Simulation summary

Ir2MgSe4 (space group Fd-3m) by DFT (r2SCAN) → G-modulus 37 GPa, Young's modulus (Y) 99 GPa
Ni3Ca4LiH12 (space group Im-3m), spin-orbit: if heavy by DFT (r2SCAN) → 300 K resistivity of 8-nm-wide square nanowires from r2SCAN, corrected for spin-orbit interaction where applicable 17.7 uOhm cm
PdHgCs2F6(311) slab (space group Fm-3m) by DFT (r2SCAN) (remark: perhaps lowered by a distortion) → surface energy per unit area 0.5 J/m²
Y3CaTe3I2 (space group R3m) by r2SCAN+rVV10 → calculated energy gap 0.0 eV
L12 Co3V by DFT (r2SCAN) → net magnetization 0.5 μ_B/atom
FeNi2O4 (space group Imma) by DFT (r2SCAN) → G-modulus 65 GPa, Young's modulus (Y) 176 GPa
Ti2Zr2LaBa3N8 (space group Cm) by r2SCAN+rVV10, from the optical spectrum → ω_p,intra 2.35 eV
VCa3O4 (space group I4/mmm), temperature: 300 by r2SCAN+U (remark: without scattering by spins) → lattice thermal conductivity along the most conductive direction at 300 K (BTE, r2SCAN+U) 19.48 W/mK, r2SCAN+U BTE mean phonon thermal conductivity at 300 K neglecting phonon-isotope scattering 18.83 W/mK, a-axis lattice thermal conductivity κ_lat at 300 K (r2SCAN+U, phonon BTE) 19.48 W/mK, lattice thermal conductivity along the b axis at 300 K (BTE, r2SCAN+U) 19.48 W/mK, κ_ph ∥ c (300 K, BTE, r2SCAN with Hubbard U) 17.11 W/mK
Al6Ba3Si2O16(010) slab (space group P1) by DFT (r2SCAN) → surface energy per unit area 1.2 J/m²
Mg30CdZnO32 (space group P4/mmm) by DFT (r2SCAN) → phonon thermal conductivity κ_ph in the direction where it is highest, from the Boltzmann equation with r2SCAN at 300 K 21.59 W/mK
PdBa2 (space group P4/mmm) by DFT (PBEsol) → G-modulus 11 GPa, Young's modulus (Y) 28 GPa
Co4Ge3Sb6Te3 (space group R-3), temperature: 300, bands: hse06, carriers: electrons, doping: 19 by r2SCAN's bands fitted to HSE06's (with spin-orbit coupling) → E_CBM − E_VBM of the bands used (HSE06+SOC) 0.90 eV
TaZrC2 (space group R-3m) by r2SCAN, with independent particles → film extinction coefficient at 248 nm 2.42, n_film(248 nm) 2.79
TlPS4 (space group I-4) by r2SCAN+rVV10 → G-modulus 13 GPa, Young's modulus (Y) 33 GPa
Be3CuBS5 (space group C2221), temperature: 300 by Boltzmann equation in r2SCAN → mean phonon thermal conductivity at 300 K calculated with the r2SCAN functional 18.7 W/mK, worst-direction phonon thermal conductivity k_ph at 300 K (Boltzmann transport, r2SCAN) 15.29 W/mK, κ_ph anisotropy ratio (max/min, 300 K, r2SCAN-BTE) 1.36, ⟨Γ/ω⟩ (phonon BTE, r2SCAN, 300 K) 0.70 %, r2SCAN BTE coherent share of κ_lat at 300 K 1.92 %
BHSe (space group P63mc) by HSE06+D3 → net magnetization 0.0 μ_B/atom
Sn5GaMn6Hf (space group P-6m2) by DFT (r2SCAN) → V/N 18 Å³ per atom
CrCaKO4F (space group P21/c), temperature: 300 by Boltzmann equation in PET-MAD, on a structure that the potential relaxed and DFT didn't → mean relative phonon linewidth at 300 K (BTE, machine-learning potential) 15.67 %
Bi4Na9K3 (space group Pm-3m) by a learned potential, quasi-harmonic to first order, on a structure that the potential relaxed and DFT didn't → orientationally averaged coefficient of linear thermal expansion α at 300 K from a machine-learned interatomic potential 44.6 ppm/°C, Grüneisen parameter γ at 300 K (MLIP) 1.81, thermal pressure coefficient at 300 K from a machine-learning potential 2.48 MPa/K, α_a(300 K) from a machine-learned interatomic potential 44.6 ppm/°C, linear thermal expansion coefficient along the b axis at 300 K from a machine-learned potential 44.6 ppm/°C, α_c (300 K, MLIP) 44.6 ppm/°C
ReTi2Zr6 (space group C2/m) by DFT (r2SCAN) → formation energy per atom -0.1 eV atom⁻¹
K8NbMo7O24 (space group Pm-3m) by DFT (r2SCAN) → reflectance contrast between polarisations at 633 nm 0 points, average interband ε_2 from 800 to 2500 nm 0.8, average 700–1350 nm optical absorption per particle volume for a small spherical nanoparticle in water 45.3 μm² per μm³, average 400–700 nm optical absorption per particle volume for a small spherical nanoparticle in water 5.2 μm² per μm³
NaCaAg4 (space group F-43m) by DFT (r2SCAN) → ρ(300 K) 10 uOhm cm
filled skutterudite Os4PrP12 by DFT (r2SCAN) → spin polarization of the current (negative for minority spin) 0.00 %, smallest principal plasma frequency 1.69 eV, maximum plasma frequency over all directions 1.69 eV, ρλ product 45.4 10⁻¹⁶ Ω m², product of bulk resistivity and mean free path along the most favourable axis 45.4 10⁻¹⁶ Ω m², resistivity–mean free path product along the least favorable axis 45.4 10⁻¹⁶ Ω m²
MgSi12C12(11-21) slab (space group P3m1) by DFT (r2SCAN) (remark: may be polar) → surface energy per unit area 3.1 J/m²